Computed values

Calculations on S substituting for Br (next to 6 K) in CsK2Br3 in P-3m1 (1 in 12) with HSE06 hybrid DFT yield a ΔE_sub of 3.0 eV. Calculations on a rhenium atom occupying a molybdenum lattice site (site 6 of 7) in Nb₃Mo₁₃ intermetallic in Amm2 (on 1 of 26 sublattice sites) with OFR2 (remark: doubtful: it includes the strain energy of another functional's geometry) yield a ΔE_sub of -0.1 eV. With GGA-PBEsol, we obtain for a vanadium atom occupying a niobium lattice site (site 2 of 2) in niobium tin sulfide Nb₃SnS₆ in P6₃22 (on 1 of 12 sublattice sites) a ΔE_sub of 0.7 eV. With MS-PBEl, we obtain for Cd substituting for Zn (site 2 of 3) in BaZn5 in Cmcm (1 in 20) (remark: doubtful: it includes the strain energy of another functional's geometry) a ΔE_sub of 0.2 eV. With WC, we obtain for a nickel atom occupying a platinum lattice site in Nb₆PtAg intermetallic in Pm-3 (on 1 of 4 sublattice sites) (remark: doubtful: it includes the strain energy of another functional's geometry) a ΔE_sub of 1.6 eV. Calculations on Bi substituting for Se (site 3 of 7) in TiMo3Se7Te in P1 (1 in 14) with HSE06+D3(BJ) yield a ΔE_sub of 2.1 eV. Calculations on a tantalum atom occupying a vanadium lattice site in L12 Rh₃V (on 1 of 8 sublattice sites) with r2SCAN meta-GGA yield a ΔE_sub of -0.8 eV. With HSE06 hybrid DFT, we obtain for a germanium atom occupying an indium lattice site (site 4 of 4) in In₆NP₅ in Pmm2 (on 1 of 12 sublattice sites) (remark: doubtful: it includes the strain energy of another functional's geometry) a ΔE_sub of 1.1 eV. Calculations on a bismuth atom occupying a tin lattice site (next to 3 Ge and 1 Si) in ordered Si₀.₅Ge₀.₂₅Sn₀.₂₅ in P3m1 (on 1 of 12 sublattice sites) with PET-MAD-S 1.6 (machine-learned potential) yield a ΔE_sub of 0.8 eV. Calculations on an antimony atom occupying a tin lattice site in YScPd₄Sn₂ intermetallic in R-3m (on 1 of 8 sublattice sites) with GGA-PBEsol yield a ΔE_sub of 0.1 eV. With vdW-DF3-opt1, we obtain for Pb substituting for Sn in Cu2HgSnS4 in I-42m (1 in 4) (remark: doubtful: it includes the strain energy of another functional's geometry) a ΔE_sub of 0.8 eV. With MS-PBEl, we obtain for a nitrogen atom occupying an oxygen lattice site (next to 3 Mg and 1 Zn) in ordered Mg₀.₅Zn₀.₅O in Pmc2₁ (on 1 of 16 sublattice sites) (remark: doubtful: it includes the strain energy of another functional's geometry) a ΔE_sub of 5.5 eV.